Calculations on monoclinic FeRu2Ni2Cu (C2) with rVV10 (remark: not the ground state; doubtful: it includes the strain energy of another functional's geometry) yield a mixing enthalpy with respect to C2 Ru3Ni2Cu and C2 Fe3Ni2Cu of 49.80 meV/atom.